First-principles data

Formula & System & Functional & Remark & Result \\
\hline
LaAl0.5Sc0.5O3/PbTiO3, pseudomorphic on SrTiO3(001) & - & a dielectric-dependent hybrid + spin-orbit coupling & - & valence band offset Ev(first layer) − Ev(second layer) -1.267 eV; calculated Eg(first layer) 6.456 eV; calculated Eg(second layer) 2.410 eV \\
film of MnW on a-HfO2 & - & DFT-r2SCAN & a learned potential made the glass & work function of the separated electrode 4.312 eV; work of separation W_sep without relaxation 2.930 J m-2 \\
InSe(0001) [P-6m2] with a D0a Cu3Al(021) overlayer & - & r2SCAN+rVV10 & this method failed a lab check: work of separation & W_sep 0.45 J m-2 \\
C2/m In2Si2O7(110) on Fdd2 Sr3P4(100) & - & r2SCAN+rVV10 with HSE06 band edges & - & valence band offset Ev(film) − Ev(substrate) -3.62 eV; conduction band offset Ec(film) − Ec(substrate) -0.34 eV \\
orthorhombic CaSc2O4(100) with a monoclinic V2O5(001) overlayer & - & r2SCAN+rVV10 & - & W_sep 0.47 J m-2; closest atomic contact across the interface 2.31 Å; dipole-induced potential shift at the interface 2.38 eV \\
orthorhombic Bi2O2S(021) with a tetragonal Ga2Te5(100) overlayer & - & r2SCAN+rVV10 & - & W_sep 0.21 J m-2; closest atomic contact across the interface 3.37 Å; dipole-induced potential shift at the interface -0.12 eV \\
Nb3In contact to 6H-SiC(0001) & - & DFT-r2SCAN & - & interfacial energy per unit area (γ_int) 1.35 J m-2 \\
TiSi contact to BeTe(110) & - & DFT-r2SCAN & - & interfacial energy per unit area (γ_int) 0.95 J m-2 \\
bilayer with WS2 on top of MoTe2 & - & r2SCAN+rVV10 & - & areal binding energy 17.43 meV/Å²; interlayer distance 3.658 Å; interface dipole (ID) 0.056 eV \\
rhombohedral AlF3(01-12)/t-HfO2(100) heterostructure & - & r2SCAN+rVV10 with HSE06 band edges & - & valence band offset Ev(film) − Ev(substrate) -7.02 eV; conduction band offset Ec(film) − Ec(substrate) -2.58 eV \\
Ga replacing Ge or Si at the interface between Ge and the Si(001) substrate & sheet concentration of 1.69×10¹⁴ atoms/cm² & DFT-r2SCAN & - & E(Ge site, 2nd atomic layer of Ge) − E(main interface site) 0.00 eV; relative energy when substituting for Ge in the bulk-like region of Ge (main interface site = 0) -0.11 eV \\
bct In(001) with a tetragonal Nb3Si(100) overlayer & - & r2SCAN+rVV10 & - & W_sep 2.57 J m-2; closest atomic contact across the interface 2.69 Å; work function of the film minus that of the substrate -0.56 eV \\
amorphous Zr1O1.45N0.36 on 4H-SiC & - & r2SCAN with hybrid band edges & a learned potential made the glass & VBO (barrier for holes) 1.128 eV \\
Im-3m Fe(110) on Fm-3m YN(100) & - & r2SCAN+rVV10 with HSE06 band edges & this method failed a lab check: a barrier's change between two metals on one substrate & n-type SBH -0.19 eV; p-type SBH 1.25 eV \\
a-Al0.6Si0.4O1.7/ML WS2 gate stack & - & DFT-r2SCAN & a learned potential made the glass; this method failed its lab check & density of the dielectric 2.423 g cm⁻³; insulator's high-frequency relative permittivity ε∞ 2.313 \\
orthorhombic CaSnO3(001) with a cubic TaC(100) overlayer & - & r2SCAN+rVV10 & - & closest atomic contact across the interface 1.93 Å; dipole-induced potential shift at the interface -0.39 eV \\
fluorine interstitial at the PtSi(110)/Si(111) interface & sheet concentration of 1.3×10¹⁴ atoms/cm² & DFT-HSE06 & another sort of site lies lower; a nearly equal site gives another shift; an idealized interface; the same calculation in r2SCAN failed its lab check & energy difference, interstitial in the Si interior minus principal interface site 1.68 eV; energy change on moving from the main interface site to an interstitial site in the interface 0.00 eV; ΔE(X_Pt, interface) vs. main interface site -0.55 eV; interstitial energy in the PtSi interior with respect to the main interface site 2.97 eV \\
grossite CaAl4O7(100)/rhombohedral LaAlO3(10-11) heterostructure & - & r2SCAN+rVV10 with HSE06 band edges & - & valence band offset Ev(film) − Ev(substrate) 0.29 eV; conduction band offset Ec(film) − Ec(substrate) 0.92 eV \\
GaAs0.875P0.125/AlAs0.25P0.75, pseudomorphic on GaAs(001) & - & HSE06 + spin-orbit coupling & - & conduction band offset Ec(second layer) − Ec(first layer) -0.314 eV; valence band offset Ev(first layer) − Ev(second layer) 0.783 eV; calculated Eg(first layer) 1.401 eV; calculated Eg(second layer) 1.870 eV \\
orthorhombic LaRhO3(001) with a face-centered cubic Ag(110) overlayer & - & r2SCAN+rVV10 & this method failed a lab check: work of separation & W_sep 1.38 J m-2 \\
bilayer with HfS2 on top of GeBi2Te4 & - & r2SCAN+rVV10 with HSE06 band edges & this method failed a lab check: barrier for holes & valence band offset Ev(bottom layer) − Ev(top layer) 1.416 eV \\
ML WSSe (Se side down) in contact with Ta(110) & - & r2SCAN+rVV10 with HSE06 band edges & this method failed a lab check: a barrier's change between two contacts, against spectra & n-type SBH 0.943 eV; p-type SBH 0.987 eV \\
NiZn on 6H-SiC(0001) & - & r2SCAN with HSE06 band edges & this method failed its lab check & n-type SBH 1.16 eV; p-type SBH 1.75 eV \\
film of Hf3Co on a-HfO2 & - & DFT-r2SCAN & a learned potential made the glass; this method failed a lab check: effective work function on HfO₂ & EWF 3.505 eV \\
cubic LaPt2(100)/monoclinic As2Te3(001) interface & - & r2SCAN+rVV10 with HSE06 band edges & this method failed a lab check: a barrier's change between two metals on one substrate & n-type SBH 0.20 eV; p-type SBH 0.46 eV \\
film of largely disordered Be3Hf on a-ZrO2, with 7 O/nm² at the interface & - & r2SCAN with HSE06 band edges & a learned potential made the glass; doubtful & p-type SBH 4.327 eV \\
Ir3Nb on amorphous ZrO2 & - & DFT-r2SCAN & a learned potential made the glass; this method failed a lab check: effective work function on HfO₂ & EWF 4.507 eV \\
V3Si contact to AlGaAs2(001) & - & r2SCAN with HSE06 band edges & this method failed a lab check: a barrier's change between two contacts on one III–V crystal; this method failed a lab check: a barrier's change between two nitrides or other such compounds on Si or Ge & n-type SBH 1.05 eV; p-type SBH 0.69 eV \\
Rh(111) in contact with rock salt-type KBr(001) & - & r2SCAN+rVV10 & this method failed a lab check: a work of adhesion's change between two substrates & W_sep 0.59 J m-2; interfacial work of adhesion (bounded above by 2γ of the metal) 0.59 J m-2; wetting angle 141 ° \\
cubic MgSe(100) with a trigonal SnSe2(0001) overlayer & - & r2SCAN+rVV10 & - & W_sep 0.27 J m-2; closest atomic contact across the interface 3.29 Å; dipole-induced potential shift at the interface 0.03 eV \\
film of Ti3Co on a-ZrO2 & - & r2SCAN with HSE06 band edges & a learned potential made the glass; doubtful & p-type SBH 4.211 eV \\
cubic LuNiSb(100) with a tetragonal ZnGa2Te4(100) overlayer & - & r2SCAN+rVV10 & - & W_sep 1.06 J m-2; closest atomic contact across the interface 2.44 Å; dipole-induced potential shift at the interface 1.43 eV \\